| Compound | Space group | Method | Remark | Alloy formation enthalpy from the Cmcm parent compounds Cs$_{2}$AuBi and Cs$_{2}$AgBi [meV/atom] |
|---|---|---|---|---|
| Cs8Ag3AuBi4 | C2/m | PBEsol+D3 | - | 0.540 |
| Cs$_{8}$AgAu$_{3}$Bi$_{4}$ | C2/m | PBE0 | doubtful: it includes the strain energy of another functional's geometry | 0.831 |